r2SCAN+rVV10 predicts that lutetium monotelluride (P63/mmc, no. 194) has a D_calc of 9.18 g/cc, an E_coh of 4.83 eV per atom and a total density of states (TDOS) at E_F of 0.639 per eV per atom.